- TiCu<sub>6</sub>Al<sub>6</sub> (space group C2/m), point defect Pb<sub>Al</sub> (site 2 of 3), 1 in every 12 substituted: GGA-PBEsol near-Fermi-level density of states (DOS, window half-width ≈ 0.4 eV) 0.319 states/eV per atom
- Fe2CoNi3 (space group Cmmm), neutral C interstitial, 36-atom cell: GGA-PBEsol near-Fermi-level density of states (DOS, window half-width ≈ 0.4 eV) 0.861 states/eV per atom, spin polarisation near the Fermi level -47.90 %, total magnetic moment per cell 50.76 Bohr magnetons, largest single-site spin moment (m<sub>max</sub>) 2.726 Bohr magnetons
- LaYAu<sub>2</sub>Ge<sub>2</sub> (space group Imm2): HSE12s near-Fermi-level density of states (DOS, window half-width ≈ 0.4 eV) 0.355 states/eV per atom
- Ir3S8 (space group R-3), N substituting for S (3-fold site), 1 in 24: MS-B86bl near-Fermi-level density of states (DOS, window half-width ≈ 0.4 eV) 0.211 states/eV per atom
- ZrTi2Fe3 (space group P4/mmm), Co substituting for Fe (next to 6 Fe, 4 Ti and 4 Zr), 1 in 12: HISS (remark: doubtful: the cell isn't fully relaxed) near-Fermi-level density of states (DOS, window half-width ≈ 0.4 eV) 0.495 states/eV per atom, spin polarisation near the Fermi level -5.36 %, total magnetic moment per cell 12.72 Bohr magnetons, largest single-site spin moment (m<sub>max</sub>) 3.123 Bohr magnetons
- CuSbTe (space group P2<sub>1</sub>3), point defect Se<sub>Te</sub>, 1 in every 8 substituted: GGA-PBEsol near-Fermi-level density of states (DOS, window half-width ≈ 0.4 eV) 0.458 states/eV per atom
- Nb<sub>2</sub>PdAl<sub>3</sub> (space group P6<sub>3</sub>/mmc): DFT-LDA near-Fermi-level density of states (DOS, window half-width ≈ 0.4 eV) 0.453 states/eV per atom
- NiAs-type AlP (space group P6<sub>3</sub>/mmc), point defect Re<sub>Al</sub>, 1 in every 24 substituted: SOGGA near-Fermi-level density of states (DOS, window half-width ≈ 0.4 eV) 0.246 states/eV per atom